Simulation summary

We ran a learned potential, on slabs that it relaxed and DFT didn't on calcium ferrite-type CaAl2O4 in Pnma and found that its mean surface energy γ of the equilibrium morphology (slabs relaxed by ML force field, not by DFT) is 1.70 J/m^2, its surface area share of the dominant form in the equilibrium morphology (slabs relaxed by ML potential, not DFT) is 40 %, its flatness of the Wulff construction from slabs optimized with a machine-learned interatomic potential and not with DFT is 1.17, its elongation of the Wulff construction from slabs optimized with a machine learning interatomic potential but not with DFT is 1.037 and its sphericity Ψ of the Wulff construction from slabs optimized with a machine-learned interatomic potential and not with DFT is 0.95.

We ran HSE on Zr3SnO7 in P2_1/m and found that its calculated energy gap is 3.7 eV.

In the lab, GeO2 (P3121) shows a density of 4.25 g/cm³ (hexagonal, 298 K) and a cohesive energy of 4.9094 eV per atom (hexagonal, 0 K). When α-quartz germanium dioxide is calculated with r²SCAN, the calculated density is 4.26 g/cc, the ΔE vs. competing phases is 58 meV per atom and the cohesive energy Ec is 4.95 eV per atom.

We ran r²SCAN on L12 TaCo3 and found that its enthalpy of formation is -0.1 eV per atom.